| Crystal | System | Functional | Remark | Result |
|---|---|---|---|---|
| methylated a-SiO2 slab modeling SiOCH, bearing 2.8 Si-CH3 groups and 1.4 OH groups per nm² | acetylacetone (enol) adsorbed, slab cell with a surface area of 1.45 nm² | transition-state theory on r²SCAN+rVV10 | not checked against measurements; one patch of a glass that a learned potential made; the slab may have a lower form | Arrhenius activation energy of molecular desorption (250 °C) 0.73 eV; log10 of the prefactor of molecular desorption in s⁻¹ (250 °C) 17.5; log10 of the rate constant of molecular desorption in s⁻¹ (150 °C) 8.8; log10 of the rate constant of molecular desorption in s⁻¹ (250 °C) 10.5; log10 of the rate constant of molecular desorption in s⁻¹ (350 °C) 11.6; log10 of the rate constant of molecular desorption in s⁻¹ (450 °C) 12.4 |
| bare W(110) surface | Hf(NO3)4 adsorbed on a full inhibitor layer of (dimethylamino)trimethylsilane (bound by SiMe3(NMe2) → SiC5H14N* + ½ H2; 2.0 per nm²), slab cell with a surface area of 1.48 nm² | transition-state theory on optB88-vdW//r²SCAN+rVV10 | not checked against measurements; the adsorbed precursor is ionized, so this holds only at about one per cell; with estimated vibrations | Arrhenius activation energy of molecular desorption (250 °C) 1.27 eV; log10 of the rate constant of molecular desorption in s⁻¹ (150 °C) 2.5; log10 of the rate constant of molecular desorption in s⁻¹ (250 °C) 5.4; log10 of the rate constant of molecular desorption in s⁻¹ (350 °C) 7.4 |
| amorphous Si3N4 with 4.3×10¹⁴ cm⁻² NH2 and 4.3×10¹⁴ cm⁻² NH | MoOF4 adsorbed on a full inhibitor layer of acetic acid (bound by AcOH + NH2* → C2H3O2* + NH3; 4.3 per nm²), less one molecule per cell,, slab cell with a surface area of 1.16 nm² | transition-state theory on optB88-vdW//r²SCAN+rVV10 | not checked against measurements; one patch of a glass that a learned potential made; the slab has a lower form; with estimated vibrations | Arrhenius activation energy of molecular desorption (400 °C) 1.22 eV; log10 of the rate constant of molecular desorption in s⁻¹ (250 °C) 5.2; log10 of the rate constant of molecular desorption in s⁻¹ (400 °C) 7.9; log10 of the rate constant of molecular desorption in s⁻¹ (550 °C) 9.5 |
| a-Al2O3 with 7.2 F/nm² | MoF6 adsorbed, slab cell with a surface area of 1.11 nm² | transition-state theory on optB88-vdW//r²SCAN+rVV10 | not checked against measurements; a lower, reacted state exists; includes a rearrangement of the surface; one patch of a glass that a learned potential made; the slab has a lower form | Arrhenius activation energy of molecular desorption (250 °C) 1.77 eV; log10 of the rate constant of molecular desorption in s⁻¹ (150 °C) -3.2; log10 of the rate constant of molecular desorption in s⁻¹ (250 °C) 0.9; log10 of the rate constant of molecular desorption in s⁻¹ (350 °C) 3.6; log10 of the rate constant of molecular desorption in s⁻¹ (450 °C) 5.6 |
| bare Ru(0001) surface | (cyclopentadienyl)tris(dimethylamido)hafnium adsorbed on a full inhibitor layer of HCOOH (bound by HCOOH → CHO2* + ½ H2; 7.6 per nm²), less one molecule per cell,, slab cell with a surface area of 1.57 nm² | transition-state theory on r²SCAN+rVV10 | not checked against measurements; with estimated vibrations | Arrhenius activation energy of molecular desorption (250 °C) 0.98 eV; log10 of the prefactor of molecular desorption in s⁻¹ (250 °C) 19.1; log10 of the rate constant of molecular desorption in s⁻¹ (150 °C) 7.4; log10 of the rate constant of molecular desorption in s⁻¹ (250 °C) 9.7; log10 of the rate constant of molecular desorption in s⁻¹ (350 °C) 11.2 |
| amorphous HfO2 with 6.7 OH per nm² | tetrakis(dimethylamido)hafnium adsorbed on a full inhibitor layer of ethanol (bound by EtOH + OH* → C2H5O* + H2O; 5.9 per nm²), less one molecule per cell,, 1.19 nm² cell | transition-state theory on ωB97M-V//r²SCAN+rVV10 | not checked against measurements; one patch of a glass that a learned potential made; with estimated vibrations | Arrhenius activation energy of molecular desorption (250 °C) 0.85 eV; log10 of the rate constant of molecular desorption in s⁻¹ (150 °C) 8.9; log10 of the rate constant of molecular desorption in s⁻¹ (250 °C) 10.9; log10 of the rate constant of molecular desorption in s⁻¹ (350 °C) 12.2 |